With DFT-r2SCAN, we obtain for Ba on In's site in zinc-blende InP [F-43m] (charge -1) (remark: its structure depends on the supercell's size) an off-centre shift of barium relative to the lattice site of 0.01 Å.